Computed values

Mo3S4Se2 (space group Cm) | PBE+D3(BJ) | volume: 18.1 Å³/atom
Ge4TeSe3 (space group R3m) | optB88-vdW | shear modulus (Hill average): 22.66 GPa | Young's modulus (Hill average): 56.77 GPa | elastic constant C11: 89.31 GPa | elastic constant C12: 25.15 GPa | elastic constant C13: 25.80 GPa | elastic constant C33: 39.45 GPa
HfSeTe (space group P3m1), two-dimensional (2D) nanosheet, 4 ML | vdW-DF-cx | density of states within about 0.2 eV of the Fermi level: 0.197 states/eV per atom
GeSi3O8 (space group C2), neutral Cu interstitial defect, 24-atom host supercell | DFT-PBEsol | net spin moment of the cell: 1 μB | largest spin moment on one atom: 0.265 μB
MoSSe (space group P63mc), two-dimensional (2D) nanosheet, 3 ML | HSE06@PBE (remark: doubtful) | electron affinity: 3.23 eV
elemental phosphorus (P), two-dimensional (2D) nanosheet | HSE06@PBE | ionization energy: 6.66 eV
Sn3WO8 (space group Immm) | DFT (LDA) (remark: doubtful: it includes the strain energy of another functional's geometry) | energy of mixing from SnO2 and WO2 in the P42/mnm structure: 63.79 meV/atom
cristobalite-type BPO4 (space group I-4), Cd substituting for B, 1 in 5 | DFT-r2SCAN | net spin moment of the cell: 1 μB | largest spin moment on one atom: 0.089 μB
SnGe4SeTe4 (space group Cm), substitutional P impurity at the Te site (site 1 of 4), 1-in-12 replacement | DFT-PBEsol | lattice constant a: 7.085 Å | lattice constant b: 4.150 Å | lattice constant c: 17.35 Å | mean distance from the doped site to its 6 nearest neighbours: 2.676 Å | change in volume per atom: -3.066 %
NbWSe4 (space group P-3m1) | DFT-PBE | density of states within about 0.4 eV of the Fermi level: 0.384 states/eV per atom
CuGaBr4 (space group P2/m), sheet, 3 layers | DFT-HSE06 | ionization energy: 6.30 eV
AuCuO (space group Cmme), neutral Au-on-Cu antisite, 24-atom cell, from the pure elements | TPSS (remark: doubtful: it includes the strain energy of another functional's geometry) | formation energy: 0.83 eV
CaAg (space group Cmcm), (010) surface plane, 11.4-Å-thick slab | DFT (LDA) (remark: doubtful) | surface energy: 0.81 J/m2
Sn2Ge2SeTe3 (space group Cm), (010) surface, 10.8 Å film | DFT (LDA) | ionization energy: 4.96 eV
NiAs-type CrTe (space group P63/mmc), I substituting for Te, 16.7% I | DFT (LDA) | density of states within about 0.4 eV of the Fermi level: 0.780 states/eV per atom | spin polarisation near the Fermi level: 27.21 % | net spin moment of the cell: 20.93 μB | largest spin moment on one atom: 3.229 μB
Zn2STe (space group P3m1), (11-20) surface plane, 8.1-Å-thick slab | DFT-PBE | electron affinity: 3.41 eV